Computed values

Within HSE06, monoclinic AgScSe$_2$ in #12 is found to have a shortest Ag–X distance (X any atom) of 2.588 angstrom.
Within r²SCAN, SrScAgTe3 in P21/m is found to have a shortest Ag–X distance (X any atom) of 2.796 angstrom.